Simulation summary

r²SCAN gives Mg6AuAl2 in No. 189 an optical reflectivity R at 450 nm of 82 %, an optical reflectivity R at 550 nm of 80 %, an optical reflectivity R at 633 nm of 80 % and an optical reflectivity R at 650 nm of 81 %.
r²SCAN predicts that La4Pt3Te in No. 194 has an optical reflectivity R at 450 nm of 29 %, an optical reflectivity R at 550 nm of 31 %, an optical reflectivity R at 633 nm of 65 % and an optical reflectivity R at 650 nm of 65 %.
r²SCAN gives Co2AuSi4 in No. 166 an optical reflectivity R at 450 nm of 39 %, an optical reflectivity R at 550 nm of 43 %, an optical reflectivity R at 633 nm of 56 % and an optical reflectivity R at 650 nm of 56 %.
r²SCAN predicts that Hf2Ti in Pnma has an optical reflectivity R at 450 nm of 57 %, an optical reflectivity R at 550 nm of 60 %, an optical reflectivity R at 633 nm of 59 % and an optical reflectivity R at 650 nm of 59 %.
r²SCAN gives Hf2Ag3In2 in No. 12 an optical reflectivity R at 450 nm of 53 %, an optical reflectivity R at 550 nm of 57 %, an optical reflectivity R at 633 nm of 55 % and an optical reflectivity R at 650 nm of 56 %.
r²SCAN predicts that Sc2Rh5InB2 in No. 127 has an optical reflectivity R at 450 nm of 44 %, an optical reflectivity R at 550 nm of 51 %, an optical reflectivity R at 633 nm of 51 % and an optical reflectivity R at 650 nm of 51 %.
r²SCAN predicts that Mg3AgIn in No. 221 has an optical reflectivity R at 450 nm of 82 %, an optical reflectivity R at 550 nm of 80 %, an optical reflectivity R at 633 nm of 78 % and an optical reflectivity R at 650 nm of 78 %.
r²SCAN predicts that Pd5Sb in Cmmm has an optical reflectivity R at 450 nm of 58 %, an optical reflectivity R at 550 nm of 60 %, an optical reflectivity R at 633 nm of 62 % and an optical reflectivity R at 650 nm of 63 %.
r²SCAN gives BaAuSi in No. 187 an optical reflectivity R at 450 nm of 47 %, an optical reflectivity R at 550 nm of 63 %, an optical reflectivity R at 633 nm of 57 % and an optical reflectivity R at 650 nm of 56 %.
r2SCAN+rVV10 gives Ca3Zn2Sb4 in No. 12 an optical reflectivity R at 450 nm of 47 %, an optical reflectivity R at 550 nm of 44 %, an optical reflectivity R at 633 nm of 40 % and an optical reflectivity R at 650 nm of 39 %.
r²SCAN gives ZrCrCo4 in F-43m an optical reflectivity R at 450 nm of 56 %, an optical reflectivity R at 550 nm of 61 %, an optical reflectivity R at 633 nm of 59 % and an optical reflectivity R at 650 nm of 59 %.
r²SCAN gives Y2Pt3AgGe4 in No. 115 an optical reflectivity R at 450 nm of 43 %, an optical reflectivity R at 550 nm of 42 %, an optical reflectivity R at 633 nm of 53 % and an optical reflectivity R at 650 nm of 54 %.